Simulation summary

Within r2SCAN+rVV10, a surface Ga atom (bonded to H and 3 O; 1.0 Å below the adsorbate-free surface's top heavy atom) beside reacted B2H6 (split into B2H5 (on O) and H (on Ga)) on amorphous InGaZnO4 with 6.9 OH per nm² (coverage 0.86 per nm²) (remark: one small patch, and a learned potential made the glass; the surface is metastable, as it has a lower form; other products may be lower) is found to have a bonded Ga–H distance of 1.54 Å, a smallest bonded Ga–O distance of 1.85 Å and a largest bonded Ga–O distance of 1.95 Å.